Calculated properties

formula; system; method; remark; result
first intermediate in the aqueous cleavage of the Si-Si bond of SiH2(OH)-SiH(SiH3)2 (a cluster model of silicon) by HF; "3 further explicit waters, etchant at 1 mol/L, associative path; at this point: adduct"; B3LYP-D4/C-PCM; -; "Si–Si(leaving group) distance 2.363 Å; internuclear separation R(Si–F) of the new bond 1.818 Å; ∠(new ligand–central atom–leaving group) 89 °"
P on S's site in free-standing monolayer WSSe (Janus 2H); -; HSE06; such sites, shapes and spins missed their lab check; "net spin magnetic moment (q = -1) 0.0 μ_B; separation between the P atom and its closest neighbour, W, for q = -1 2.44 Å; Bader charge of P for the defect in charge state -1 -0.57 e"
freestanding (100)-oriented HfO2 thin film 6 cation layers thick, cut from the ferroelectric orthorhombic Pca2_1 phase; polar axis c, at +1.5% biaxial strain, bare; r²SCAN+rVV10; "not checked against measurements; it may have no barrier to the lower form; only metastable"; "polar displacement at the film center normalized to the bulk value (along the bulk polar direction) 84 %; magnitude of the in-plane relative cation–anion displacement in the middle of the slab 0.234 Å; out-of-plane polar displacement of cations relative to anions at the film centre (magnitude) 0.000 Å"
low-density amorphous InGaZnO4 (4.75 g/cm³) with one O atom replaced by F; Fermi level at the conduction band minimum, against ½F2 and ½O2; HSE06 (relaxed in HSE06); "a learned potential made the glass; not checked against measurements"; site-to-site variation (standard deviation) of ΔH_f for the defect with charge +1 0.28 eV
gas-phase dissociation GaMe(nBu)⁺ → Ga(nBu)⁺ + CH3; -; ωB97M-V//ωB97X-D3(BJ); not checked against measurements; ΔE_diss(0 K) 3.10 eV
hydroxylated α-Al2O3(0001) (15.3 bridging OH/nm²); "band of the Al-O stretch of OH bonded to two Al (mixed with the motion of the slab's own bonds; one mode per cell) at the reacting site after the step O-H* + SiMe2(NMe2)2 → O-SiMe2(NMe2)* + HNMe2, 1.4 nm² cell"; r²SCAN+rVV10; "such values missed their lab check in r2SCAN+rVV10; the product may have lower forms; less sure, as it couples to atoms that were held"; ν̃_harm 660 cm⁻¹
H-passivated Si(100)-2×1 (one H on every dimer atom) after H-to-F exchange at an areal density of 0.8 nm⁻²; recoil ejection of SiF from the surface, kick along the outward normal to the group SiF as a whole, which has 3 Si-Si bonds to the surface and whose Si lies 1.51 Å below the highest atom, 1.18 nm² cell at 0 K, one trajectory after a recoil of 8.685 eV; r²SCAN molecular dynamics; -; "net spin moment inside the atomic spheres of the SiF at 8.8 fs 0.00 μ_B; net spin moment inside the atomic spheres of the SiF at 19.3 fs 0.00 μ_B; net spin moment inside the atomic spheres of the SiF at 31.3 fs 0.24 μ_B; net spin moment inside the atomic spheres of the SiF at 44.8 fs 0.01 μ_B; net spin moment inside the atomic spheres of the SiF at 61.3 fs 0.00 μ_B; net spin moment inside the atomic spheres of the SiF at 80.8 fs 0.00 μ_B"
La in place of Hf in a stack of (010) monoclinic HfO2 between (111) Pt electrodes; 10.5 Å from the electrode's outer plane at interface 2, in the monoclinic HfO2, at a site bonded to 7 O, 9.4×10¹³ per cm²; r²SCAN; one site in one model; "defect charge q for the Fermi level at that of the electrode -1 e; number of electrons transferred from the defect to the electrode (Bader) -0.37; net Bader charge of the La atom 2.14 e; nearest-neighbor distance of the La atom, to O 2.25 Å"